{"formula": "Sc2HfB6", "sg": "No. 191", "xc": "PBEsol", "electronic DOS in a window of about ±0.2 eV centered on the Fermi energy [states/eV per atom]": 0.246, "VRH shear modulus G [GPa]": 227.3, "Hill-averaged Young's modulus [GPa]": 507.7, "c11 [GPa]": 558.7, "c12 [GPa]": 54.91, "c13 [GPa]": 85.06}
{"formula": "ScRh6As4", "sg": "No. 187", "case": "neutral As monovacancy (9-fold site), 33-atom host supercell", "xc": "LDA", "remark": "doubtful: the average over energy may be far from the value at the Fermi level itself, and can even change the other way", "electronic DOS in a window of about ±0.4 eV centered on the Fermi energy [states/eV per atom]": 0.550}
{"formula": "V6MnRu", "sg": "No. 38", "case": "neutral vanadium-on-Ru antisite, vs. pure elements, 32 atoms/cell", "xc": "r2SCAN", "defect formation energy [eV]": 1.34}
{"formula": "(001) Ca5Au2 surface", "sg": "No. 15", "case": "7.6 Å thick", "xc": "HSE06", "electronic DOS in a window of about ±0.2 eV centered on the Fermi energy [states/eV per atom]": 0.559}
{"formula": "(11-20) BaTlAs surface", "sg": "No. 156", "case": "9.2 Å thick", "xc": "PBEsol", "surface energy σ [J/m^2]": 0.48}
{"formula": "(001) BaPdIn surface", "sg": "No. 12", "case": "22.8 Å thick", "xc": "rev-vdW-DF2", "remark": "doubtful: it includes the strain energy of another functional's geometry", "surface energy σ [J/m^2]": 0.53}
{"formula": "ordered ScAs0.5Sb0.5", "sg": "No. 194", "xc": "r²SCAN+D3(BJ)+SOC", "remark": "doubtful", "electronic DOS in a window of about ±0.4 eV centered on the Fermi energy [states/eV per atom]": 0.202}
{"formula": "MnFePt6Ni", "sg": "Fmm2", "xc": "r2SCAN", "electronic DOS in a window of about ±0.4 eV centered on the Fermi energy [states/eV per atom]": 0.621, "DOS spin polarization near EF [%]": -7.84, "largest on-site spin moment [μ_B]": 3.954, "mixing enthalpy with respect to Fmmm Mn2Pt6Ni and Fmmm Fe2Pt6Ni [meV/atom]": -0.393}